MoCuO2 [R-3m], temperature: 300 by Boltzmann equation in r2SCAN+U -> mean width of the phonons, as a share of their frequency, in r2SCAN+U at 300 K 0.7 %, share of the lattice thermal conductivity that is tunnelling between modes at 300 K by the Boltzmann equation in r2SCAN+U 0.34 %
Ti4BiGd3O14 [P21], temperature: 300 by Boltzmann equation in r2SCAN+U -> mean width of the phonons, as a share of their frequency, in r2SCAN+U at 300 K 3.0 %, share of the lattice thermal conductivity that is tunnelling between modes at 300 K by the Boltzmann equation in r2SCAN+U 28.23 %
V2Ni2PbO8 [I41cd], temperature: 300 by Boltzmann equation in r2SCAN+U -> mean width of the phonons, as a share of their frequency, in r2SCAN+U at 300 K 2.2 %, share of the lattice thermal conductivity that is tunnelling between modes in r2SCAN+U at 300 K 23 %
NiHgO2 [R-3m], temperature: 300 by Boltzmann equation in r2SCAN+U -> mean width of the phonons, as a share of their frequency, in r2SCAN+U at 300 K 1.4 %, share of the lattice thermal conductivity that is tunnelling between modes at 300 K by the Boltzmann equation in r2SCAN+U 0.60 %
Cr12Ni8Tl3Cs5O48 [R3], temperature: 300 by Boltzmann equation in r2SCAN+U -> mean width of the phonons, as a share of their frequency, in r2SCAN+U at 300 K 6.2 %, share of the lattice thermal conductivity that is tunnelling between modes in r2SCAN+U at 300 K 71 %
NiBiO3 [P-1], temperature: 300 by Boltzmann equation in r2SCAN+U -> mean width of the phonons, as a share of their frequency, in r2SCAN+U at 300 K 2.7 %, share of the lattice thermal conductivity that is tunnelling between modes in r2SCAN+U at 300 K 12 %
V2Ti2TlKO10 [Pna21], temperature: 300 by Boltzmann equation in r2SCAN+U -> mean width of the phonons, as a share of their frequency, in r2SCAN+U at 300 K 4.4 %, share of the lattice thermal conductivity that is tunnelling between modes in r2SCAN+U at 300 K 70 %
NiPbNa2O4 [C2/m], temperature: 300 by Boltzmann equation in r2SCAN+U -> mean width of the phonons, as a share of their frequency, in r2SCAN+U at 300 K 2.4 %
Gd7Mo7O30 [R-3], temperature: 300 by Boltzmann equation in r2SCAN+U -> mean width of the phonons, as a share of their frequency, in r2SCAN+U at 300 K 3.2 %, share of the lattice thermal conductivity that is tunnelling between modes at 300 K by the Boltzmann equation in r2SCAN+U 37.22 %
Mo6Na3K2CsO12 [P-3m1], temperature: 300 by Boltzmann equation in r2SCAN+U -> mean width of the phonons, as a share of their frequency, in r2SCAN+U at 300 K 1.4 %, share of the lattice thermal conductivity that is tunnelling between modes at 300 K by the Boltzmann equation in r2SCAN+U 3.88 %
Cs2Cu2Mo3O12 [P212121], temperature: 300 by Boltzmann equation in r2SCAN+U -> mean width of the phonons, as a share of their frequency, in r2SCAN+U at 300 K 27.8 %
W2SrO6 [Pbcn], temperature: 300 by Boltzmann equation in r2SCAN+U -> mean width of the phonons, as a share of their frequency, in r2SCAN+U at 300 K 1.6 %, share of the lattice thermal conductivity that is tunnelling between modes at 300 K by the Boltzmann equation in r2SCAN+U 7.66 %